Simulation summary

At the r2SCAN meta-GGA level, ZrTa₂ in No. 139 shows a calculated density of 12.69 g/cm3, a signed distance to the hull of all other phases (positive above) of 71 meV atom⁻¹, an atomization energy per atom of 7.14 eV atom⁻¹ and a density of states at the Fermi energy of 1.31 per eV per atom. According to r2SCAN meta-GGA, Pd7Al13 in Cm has a volume per atom of 16 Å³/atom. According to r2SCAN meta-GGA, W₂Ge₃Si in No. 115 has a calculated density of 11.02 g/cm3, a signed distance to the hull of all other phases (positive above) of 78 meV atom⁻¹, an atomization energy per atom of 5.37 eV atom⁻¹ and a density of states at the Fermi energy of 0.11 per eV per atom. According to r²SCAN+rVV10, HgV₂O₆ in No. 68 has an enthalpy of formation of -1.9 eV atom⁻¹.